Simulation summary

- amorphous In-Zn-O with In:Zn = 2:1, In atom (bonded to 6 O; to 5 O without the defect; 2.61 Å from the defect) at interstitial H (charge -1; as a hydroxyl; nearest metals In at 2.6 Å, In at 2.8 Å, In at 2.8 Å, In at 2.8 Å and In at 3.2 Å): DFT (r2SCAN) (remark: not checked against measurements; a learned potential made the glass; it may ionize in a larger cell; metals trap two of the electrons, and in HSE06 such forms are almost never as stable as charge +1; includes a lasting rearrangement of the glass; without the cell's charged background, about 0.2 eV higher per unit of positive charge; with the core hole its sign may differ) initial-state chemical shift of the In 1s binding energy from its mean in the defect-free film 0.14 eV, In 1s binding energy shift in the initial-state approximation, relative to the same atom without the defect -0.36 eV
- amorphous In-Ga oxide (In:Ga = 2:1), In atom (bonded to 6 O; to 5 O without the defect; 2.76 Å from the defect) at interstitial H (charge -1; as a hydroxyl; nearest metals In at 2.6 Å, In at 2.8 Å, In at 2.8 Å, In at 2.8 Å and Ga at 2.8 Å): DFT (r2SCAN) (remark: not checked against measurements; a learned potential made the glass; metals trap two of the electrons, and in HSE06 such forms are almost never as stable as charge +1; includes a lasting rearrangement of the glass; without the cell's charged background, about 0.2 eV higher per unit of positive charge; with the core hole its sign may differ) initial-state chemical shift of the In 1s binding energy from its mean in the defect-free film -0.24 eV, In 1s binding energy shift in the initial-state approximation, relative to the same atom without the defect -0.37 eV